First-principles data

Calculations on La2PtCu3 [Pmm2] with rev-vdW-DF2 yield a density of states within about 0.4 eV of the Fermi level of 0.638 states/eV per atom.
Calculations on Cd3HgSn4S4 [Cm] (+2% uniaxial strain parallel to [001]) with r2SCAN yield a density of states within about 0.4 eV of the Fermi level of 0.198 states/eV per atom.
Calculations on In6NbSbTe4 [C2/m] with WC yield a density of states within about 0.4 eV of the Fermi level of 0.502 states/eV per atom.
With r2SCAN, we obtain for YCo2SiAs [Fmm2] a density of states within about 0.4 eV of the Fermi level of 0.491 states/eV per atom, a spin polarisation near the Fermi level of 7.15 % and a largest spin moment on one atom of 0.798 μB.
Calculations on RuWO4 [I41md] with SOGGA yield a density of states within about 0.4 eV of the Fermi level of 0.221 states/eV per atom.
With r2SCAN+D3(BJ), we obtain for Nb3VSe10 [Pm] a density of states within about 0.4 eV of the Fermi level of 0.186 states/eV per atom.
With LDA (VWN), we obtain for IrRhPt10 [I4/mmm] a density of states within about 0.4 eV of the Fermi level of 1.485 states/eV per atom.
With r2SCAN, we obtain for Cr2IrRh [P4/mmm] a density of states within about 0.4 eV of the Fermi level of 0.963 states/eV per atom and a highest zone-centre vibration of the computed cell of 247.6 cm⁻¹.
With MS2, we obtain for Cu2SnTe3 [Cm] a density of states within about 0.4 eV of the Fermi level of 0.184 states/eV per atom.
Calculations on PdC2 [Pa-3] (in the unit cell of PdN2) with PBEsol yield a density of states within about 0.4 eV of the Fermi level of 0.306 states/eV per atom.
Calculations on RuIrGa2 [P4/mmm] with PBEsol yield a density of states within about 0.4 eV of the Fermi level of 0.476 states/eV per atom, a shear modulus (Hill average) of 106.0 GPa, a Young's modulus (Hill average) of 277.1 GPa, a highest zone-centre vibration of the computed cell of 263.5 cm⁻¹, an energy of mixing from IrGa and RuGa in the Pm-3m structure of -54.11 meV/atom and a Poisson's ratio (Hill average) of 0.307.
With PBEsol, we obtain for Si5C [Imm2] a density of states within about 0.4 eV of the Fermi level of 0.098 states/eV per atom.